First-principles data

When C15H12S4 [P21212] is calculated with r²SCAN+rVV10, the ⟨V_Bader⟩(C) is 10.9 Å3, the ⟨V_Bader⟩(H) is 6.0 Å3 and the ⟨V_Bader⟩(S) is 26.1 Å3.

We ran r2SCAN meta-GGA on Pd15Sn4Bi [P4/mmm] and found that its ⟨V_Bader⟩(Pd) is 16.3 Å3, its ⟨V_Bader⟩(Sn) is 15.6 Å3 and its ⟨V_Bader⟩(Bi) is 18.5 Å3.

When K4Np3MoO12 [C2/m] is calculated with r²SCAN+U, the ⟨V_Bader⟩(K) is 17.6 Å3, the ⟨V_Bader⟩(Np) is 14.1 Å3, the ⟨V_Bader⟩(Mo) is 13.0 Å3 and the ⟨V_Bader⟩(O) is 14.4 Å3.

When Sr3Ni2Zn9 [Immm] is calculated with r2SCAN meta-GGA, the ⟨V_Bader⟩(Sr) is 19.4 Å3, the ⟨V_Bader⟩(Ni) is 17.1 Å3 and the ⟨V_Bader⟩(Zn) is 19.9 Å3.

We ran r²SCAN+rVV10 on YSeCl [Pmmn] and found that its ⟨V_Bader⟩(Y) is 14.8 Å3, its ⟨V_Bader⟩(Se) is 36.1 Å3 and its ⟨V_Bader⟩(Cl) is 34.2 Å3.

We ran r²SCAN+rVV10 on C10H6N4O4 [P21/c] and found that its ⟨V_Bader⟩(C) is 9.6 Å3, its ⟨V_Bader⟩(H) is 5.6 Å3, its ⟨V_Bader⟩(O) is 15.6 Å3 and its ⟨V_Bader⟩(N) is 11.2 Å3.

When YCu3P2 [C2/m] is calculated with r2SCAN meta-GGA, the ⟨V_Bader⟩(Y) is 15.1 Å3, the ⟨V_Bader⟩(Cu) is 12.5 Å3 and the ⟨V_Bader⟩(P) is 20.5 Å3.

We ran r2SCAN meta-GGA on ScRhIrSn [I-4m2] and found that its ⟨V_Bader⟩(Sc) is 9.6 Å3, its ⟨V_Bader⟩(Rh) is 18.4 Å3, its ⟨V_Bader⟩(Ir) is 21.7 Å3 and its ⟨V_Bader⟩(Sn) is 16.2 Å3.

We ran r2SCAN meta-GGA on LaAgCdAs2 [P3m1] and found that its ⟨V_Bader⟩(La) is 22.4 Å3, its ⟨V_Bader⟩(Ag) is 22.0 Å3, its ⟨V_Bader⟩(Cd) is 21.1 Å3 and its ⟨V_Bader⟩(As) is 28.1 Å3.

When Ti2AuC [R-3m] is calculated with r2SCAN meta-GGA, the ⟨V_Bader⟩(Ti) is 9.4 Å3, the ⟨V_Bader⟩(Au) is 23.7 Å3 and the ⟨V_Bader⟩(C) is 13.1 Å3.

When C28H26N4S4 [P-1] is calculated with r²SCAN+rVV10, the ⟨V_Bader⟩(C) is 9.2 Å3, the ⟨V_Bader⟩(H) is 6.8 Å3, the ⟨V_Bader⟩(N) is 20.8 Å3 and the ⟨V_Bader⟩(S) is 23.0 Å3.

We ran r2SCAN meta-GGA on CaCuSb2 [P4/nmm] and found that its ⟨V_Bader⟩(Ca) is 14.3 Å3, its ⟨V_Bader⟩(Cu) is 15.7 Å3 and its ⟨V_Bader⟩(Sb) is 33.0 Å3.